Rh1 V2 (Fd-3m, no. 227) by PET-OMat-S (machine-learned potential) → volume 13.5 Å³/atom
As1 Co4 La2 Sb3 (Amm2, no. 38) by r2SCAN → formation energy -0.56 eV/atom